Simulation summary

MgHgZn3Te5 [R3m], substitutional Ga on the Mg site (Ga_{Mg}), substitution level 1/4 by hybrid DFT (HSE06) → computed widest gap near the Fermi level 0.812 eV, computed gap between filled and empty levels 0.000 eV
Sr2MgAg4Ga3 [P-4m2], neutral Mg-on-Ga antisite (Mg_{Ga}) (5-fold site), supercell size: 30 atoms by DFT (r2SCAN) → density of states within about 0.4 eV of the Fermi level 0.478 states/eV per atom
ZrPd6Si4 [P-6m2] by DFT (r2SCAN) → density of states within about 0.4 eV of the Fermi level 0.377 states/eV per atom
BaAcO2I [I4mm] by MACE-MPA-0 (machine-learned potential) → volume 28.0 Å³ per atom
Ti3TaAl2C2 (11-20) [P3m1], 6.1 Å slab by optB88-vdW → work function 3.51 eV
Fe4CoPdNi2 [I4mm] by DFT-PBEsol → bulk modulus 210 GPa
Zr2Ti3RuN6 (010) [C2/m], 13.8 Å slab by DFT-PBEsol → surface energy 2.53 J/m²
LiFeSnPbO6 [R3] by SCAN (remark: doubtful: it includes the strain energy of another functional's geometry) → energy of mixing from LiFePb2O6 and LiFeSn2O6 in the R3 structure 18.68 meV/atom
K3NbSe2Te2 [Fmm2] by DFT (r2SCAN) → energy of formation -1.15 eV per atom
AgAuAl2O4 [P-6m2] by r2SCAN0 → computed widest gap near the Fermi level 2.481 eV, computed gap between filled and empty levels 2.481 eV
NiAg2Al5 [R3m] by PET-OMat-S (machine-learned potential) → bulk modulus 91 GPa
Bi4SnSiO10 [Cm] by hybrid DFT (HSE06) → mean distance from Sn to its 4 nearest neighbours 1.942 Å, mean distance from Si to its 4 nearest neighbours 1.638 Å